Simulation summary

When the band of the antisymmetric C-H stretch of CH3 bonded to Si (4 modes per cell) at the reacting site before the step O-H* + O-SiMe2(NMe2)* → (O)2SiMe2* + HNMe2 (earlier: SiMe2(NMe2)2 binds at O-H and loses NMe2 as HNMe2) on a-SiO2 surface at a coverage of 4.1 OH/nm² (1.5 nm² cell) is calculated with r2SCAN+rVV10 (remark: such values missed their lab check in r2SCAN+rVV10; one small patch, and a learned potential made the glass), the position of the band's lowest-lying mode in the harmonic approximation is 3090 cm⁻¹ and the max. harmonic freq. in the band is 3103 cm⁻¹.
We ran r2SCAN+rVV10 on the band of the antisymmetric N-C stretch of CH3 bonded to N (mixed with the skeletal bend at Hf bonded to Ge and three N; rock of CH3 bonded to N; 3 modes per cell) at the reacting site after the step Ge-H* + Hf(NMe2)4 → Ge-Hf(NMe2)3* + HNMe2 on dimerized Ge(100) slab (2×1 reconstruction, one terminal H per dimer atom) (1.3 nm² cell) (remark: the product may have lower forms) and found that its position of the band's lowest-lying mode in the harmonic approximation is 1177 cm⁻¹ and its max. harmonic freq. in the band is 1188 cm⁻¹.
We ran r2SCAN+rVV10 on the band of the skeletal bend at C bonded to three C and Hf (mixed with the skeletal bend at CH bonded to two C and Hf; the lower in wavenumber of 2 such; 4 modes per cell) at the reacting site after the step N-H* + Hf(MeCp)2Me(OMe) → N-Hf(MeCp)2(OMe)* + CH4 on β-Si3N4(0001) covered with NH2 (6.0 nm⁻²) and NH (6.0 nm⁻²) (1.5 nm² cell) (remark: such values missed their lab check in r2SCAN+rVV10; the product may have lower forms; less sure, as it couples to atoms that were held) and found that its position of the band's lowest-lying mode in the harmonic approximation is 338 cm⁻¹ and its max. harmonic freq. in the band is 349 cm⁻¹.
We ran r2SCAN+rVV10 on the band of the Si-H stretch of SiH bonded to three Si (2 modes per cell) at the reacting site after the step Cl* + H* → HCl(g) (with one atom from each of two neighbouring top atoms that aren't dimerised (SiH-Cl and SiH-H); each site atom also has an outer H) on otherwise H-covered Si(001)-2×1 (2.4 nm² cell) (remark: the product may have lower forms) and found that its position of the band's lowest-lying mode in the harmonic approximation is 2150 cm⁻¹, its max. harmonic freq. in the band is 2156 cm⁻¹, its harmonic IR band position for out-of-plane polarization is 2156 cm⁻¹ and its harmonic wavenumber for an electric field parallel to the surface is 2150 cm⁻¹.
We ran r2SCAN+rVV10 on the band of the bend of OH bonded to three La (mixed with the bend of OH bonded to two La; the 4th highest in wavenumber of 6 such; 5 modes per cell) on hydroxylated hexagonal La2O3(0001) surface with 10.0 OH/nm² (1.2 nm² cell) (remark: such values missed their lab check in r2SCAN+rVV10; one of several forms of this termination) and found that its position of the band's lowest-lying mode in the harmonic approximation is 588 cm⁻¹, its max. harmonic freq. in the band is 678 cm⁻¹, its harmonic IR band position for out-of-plane polarization is 645 cm⁻¹ and its harmonic wavenumber for an electric field parallel to the surface is 617 cm⁻¹.
When the band of the antisymmetric Zn-F stretch of F bonded to two Zn (mixed with the skeletal bend at Zn bonded to two F and two O; skeletal bend at Zn bonded to four F and O; the higher in wavenumber of 2 such; 8 modes per cell) on fluorinated wurtzite ZnO(10-10), with 11.9 F per nm² (1.3 nm² cell) is calculated with r2SCAN+rVV10 (remark: such values missed their lab check in r2SCAN+rVV10), the position of the band's lowest-lying mode in the harmonic approximation is 400 cm⁻¹ and the max. harmonic freq. in the band is 489 cm⁻¹.
We ran r2SCAN+rVV10 on the band of the wag of NH2 bonded to two Hf (mixed with the twist of NH2 bonded to two Hf; 4 modes per cell) on aminated monoclinic HfO2(001), with 3.8 bridging NH2 and 3.8 bridging OH per nm² (1.1 nm² cell) (remark: such values missed their lab check in r2SCAN+rVV10) and found that its position of the band's lowest-lying mode in the harmonic approximation is 720 cm⁻¹ and its max. harmonic freq. in the band is 735 cm⁻¹.
We ran r2SCAN+rVV10 on the band of the bend of SiH bonded to two C and Si (the higher in wavenumber of 2 such; 3 modes per cell) at the reacting site before the step CH3(g) + H* → CH4(g) (at a surface Si atom) on H-covered 3C-SiC(001)-2×1 (1.5 nm² cell) (remark: less sure, as it couples to atoms that were held) and found that its position of the band's lowest-lying mode in the harmonic approximation is 722 cm⁻¹ and its max. harmonic freq. in the band is 752 cm⁻¹.
When the band of the C-H stretch of CH3 bonded to N (the 3rd highest in wavenumber of 3 such; 2 modes per cell) at the reacting site after the step SiMe3(NMe2) → SiMe3* + NMe2* on bare α-Al2O3(0001) (1.4 nm² cell) is calculated with r2SCAN+rVV10 (remark: such values missed their lab check in r2SCAN+rVV10; the product may have lower forms), the position of the band's lowest-lying mode in the harmonic approximation is 2856 cm⁻¹ and the max. harmonic freq. in the band is 2863 cm⁻¹.
We ran r2SCAN+rVV10 on the band of the O-H stretch of hydrogen-bonded OH bonded to two Sr and Ti (4 modes per cell) on hydroxylated tetragonal SrTiO3(001), SrO-ended, with 3.3 OH that bridge two Sr and 3.3 lattice OH per nm² (1.2 nm² cell) (remark: such values missed their lab check in r2SCAN+rVV10; the real surface's full reconstruction is left out) and found that its position of the band's lowest-lying mode in the harmonic approximation is 2767 cm⁻¹ and its max. harmonic freq. in the band is 2787 cm⁻¹.
We ran r2SCAN+rVV10 on the band of the symmetric N-H stretch of weakly hydrogen-bonded NH2 bonded to Ga (6 modes per cell) on GaN(10-10) fully covered with Ga–NH2 and N–H groups (one adsorbate per top-layer Ga or N) (1.0 nm² cell) and found that its position of the band's lowest-lying mode in the harmonic approximation is 3390 cm⁻¹ and its max. harmonic freq. in the band is 3407 cm⁻¹.
When the band of the antisymmetric C-H stretch of CH3 bonded to N (the lower in wavenumber of 2 such; 4 modes per cell) at the reacting site after the step Hf(NMe2)4 → Hf(NMe2)3* + NMe2* on clean Ru(0001) surface (1.0 nm² cell) is calculated with r2SCAN+rVV10 (remark: such values missed their lab check in r2SCAN+rVV10; the product may have lower forms), the position of the band's lowest-lying mode in the harmonic approximation is 2945 cm⁻¹ and the max. harmonic freq. in the band is 2957 cm⁻¹.
We ran r2SCAN+rVV10 on the band of the Sn-O stretch of OH bonded to Sn (mixed with the torsion of OH bonded to Sn; 6 modes per cell) on hydroxylated rutile SnO2(110), with 4.7 terminal OH and 4.7 bridging OH per nm² (1.3 nm² cell) (remark: such values missed their lab check in r2SCAN+rVV10) and found that its position of the band's lowest-lying mode in the harmonic approximation is 526 cm⁻¹ and its max. harmonic freq. in the band is 544 cm⁻¹.
We ran r2SCAN+rVV10 on the band of the scissor of NH2 bonded to Si (2 modes per cell) on a-Si2N2O with NH2, OH and NH surface densities of 1.7, 3.4 and 3.4 nm⁻² (1.2 nm² cell) (remark: such values missed their lab check in r2SCAN+rVV10; one small patch, and a learned potential made the glass) and found that its position of the band's lowest-lying mode in the harmonic approximation is 1570 cm⁻¹, its max. harmonic freq. in the band is 1581 cm⁻¹, its harmonic IR band position for out-of-plane polarization is 1580 cm⁻¹ and its harmonic wavenumber for an electric field parallel to the surface is 1574 cm⁻¹.
We ran r2SCAN+rVV10 on the band of the bend of NH bonded to three Al (the lower in wavenumber of 2 such; 2 modes per cell) at the reacting site before the step N-H* + HfCl4 → N-HfCl3* + HCl on AlN(10-10), with one NH2 on each top Al and one H on each top N (0.9 nm² cell) and found that its position of the band's lowest-lying mode in the harmonic approximation is 940 cm⁻¹ and its max. harmonic freq. in the band is 963 cm⁻¹.